DFT results

compound	symmetry	system	functional	remark	substitutional energy [eV]
V2Te	P4/nmm	S substituting for Te, 1 in 8	PET-OMat-S (machine-learned potential)	doubtful: it includes the strain energy of another functional's geometry	-1.52
Ba2AgZn4Ge3	P-4m2	In substituting for Ag, 1 in 4	r2SCAN	-	-0.36
ScInN₂	P1, #1	Hf(Sc) center (site 3 of 3), site fraction 1/6	MACE-MPA-0 (machine-learned potential)	-	0.02
CsVN₂	Fd3̄m, #227	Ta(V) center, site fraction 1/8	PET-OMat-S (machine-learned potential)	-	-0.56